With a mean-field microkinetic model on optB88-vdW//rev-vdW-DF2 (worse than guessing on published processes), we obtain for thermal ALD of HfSi on Si-terminated HfSi(210) (axes b < c < a) from HfCpCl3, then SiH2I2 (doses: 10 Pa for 2 s then 100 Pa for 10 s, with 5 s purges) (remark: this model missed its lab check; the model has no sink for the precursor's carbon, so any that stays limits growth; some by-products' volatility is assumed; no growth of HfSi, with solid C favoured; that may be false, as this functional puts deposition too far uphill) a net Hf loading per cycle at T = 400 °C of 0.00 atoms/nm² and a net Si loading per cycle at T = 400 °C of 0.00 atoms/nm².
With a mean-field microkinetic model on RPBE//rev-vdW-DF2 (worse than guessing on published processes), we obtain for thermal ALD of HfN on Hf/N-terminated HfN(100) from Hf(N(CH3)2)4, then H2, then NH3 (doses: 10 Pa for 2 s then 100 Pa for 10 s then 100 Pa for 10 s, with 5 s purges) (remark: this model missed its lab check; the model lacks some of a nitride's states, so a lack of growth may be false; growth from the precursor alone may be false; the model has no sink for the precursor's carbon, so any that stays limits growth; no growth of HfN; that may be false, as this functional puts deposition too far uphill) a net Hf loading per cycle at T = 400 °C of 0.00 atoms/nm² and a net N loading per cycle at T = 400 °C of 0.00 atoms/nm².